DFT results

clean Mo(110), C atom (in C4H11NSi; bonded to 2 H, N and C, and to Mo of the surface) of reacted SiH3(NEt2) (split into C4H11NSi (on Mo) and 2 × H (on Mo)), coverage 0.89 per nm² by r2SCAN on r2SCAN+rVV10 geometries (remark: other products may be lower) → ground-state Bader charge of C 0.30 e, Q_Bader of C (final state, incl. core-hole charge) -0.77 e, gain in QTAIM electron population of the adsorbate due to the core hole (exaggerates the charge transfer) 0.65
OH-terminated α-Al2O3(1-102) with 4.1 terminal OH nm⁻² and 4.1 bridging OH nm⁻², band of the Al-O stretch of O bonded to three Al and Hf (mixed with the Al-O stretch of OH bonded to Al; one mode per cell) at the reacting site after the step O-H* + HfCl4 → O-HfCl3* + HCl, 1.2 nm² cell by r2SCAN+rVV10 (remark: the product may have lower forms) → mean bond distance of the stretching bonds 1.878 angstrom, longitudinal interatomic force constant (Cartesian IFC) of the bond 5.1 eV/Å²
reaction H2* + Cl* → HCl* + H* on Sc/Si-terminated ScSi(010) (axes c < a < b) by harmonic transition-state theory on r2SCAN+rVV10//rev-vdW-DF2 (remark: the same calculation in rev-vdW-DF2 missed its lab check on barriers; freeing the products takes more than this barrier; probably too high; no saddle, and the path may rise further; a reactant or product has no intact minimum) → lg(k_f/s⁻¹) at 200 °C, site-normalised, unit coverages -7.6, lg(k_f/s⁻¹) at 300 °C, site-normalised, unit coverages -3.9, lg(k_f/s⁻¹) at 400 °C, site-normalised, unit coverages -1.3
HfO2(-111) (monoclinic, hydroxylated, terminal OH 2.3/nm², bridging OH 2.3/nm²), band of the O-H stretch of hydrogen-bonded OH bonded to two Hf (the higher in wavenumber of 2 such; one mode per cell) at the reacting site after the step O-H* + Si2Cl6 → O-Si(SiCl3)Cl2* + HCl (SiCl3 = trichlorosilyl), 1.3 nm² cell by DFT-PBEsol (remark: such values missed their lab check in r2SCAN+rVV10; the product may have lower forms) → ω_harm 3179 cm-1